Cs₂HgNpCl₆ (space group Pmmn) was studied in r2SCAN+rVV10, where its net spin moment equals 0.30 Bohr magnetons per atom.
Within r2SCAN, GaVS₂ (space group P-6m2) is found to have a net spin moment of 0.00 Bohr magnetons per atom.
Within r2SCAN+rVV10, Cs₂PaI₈ (space group C2/m) is found to have a net spin moment of 0.01 Bohr magnetons per atom.
Tl₂Mn₂Br₇ (space group P-1) was studied in r2SCAN+U+rVV10, where its net spin moment equals 0.00 Bohr magnetons per atom.
Within r2SCAN, Ni₆SiSe₂ (space group I4mm) is found to have a net spin moment of 0.01 Bohr magnetons per atom.
Within r2SCAN+U+rVV10, CuMn₂O₆ (space group P-31m) is found to have a net spin moment of 0.33 Bohr magnetons per atom.
Within r2SCAN, Nb4V3Rh (space group P4/mmm) is found to have a net spin moment of 0.00 Bohr magnetons per atom.
Li₅Nb₆O₁₈ (space group P1) was studied in r2SCAN, where its net spin moment equals 0.03 Bohr magnetons per atom.
Within r2SCAN+U, Li2UF5 (space group Pmmn) is found to have a net spin moment of 0.00 Bohr magnetons per atom.
Within r2SCAN, Zr₄CuAl (space group P4/mcc) is found to have a net spin moment of 0.09 Bohr magnetons per atom.
Within r2SCAN, V₂Ni₃Ir₄ (space group C2/m) is found to have a net spin moment of 0.15 Bohr magnetons per atom.
RbIrF₆ (rubidium hexafluoroiridate(V)) (space group R-3m) was studied in r2SCAN, where its net spin moment equals 0.00 Bohr magnetons per atom.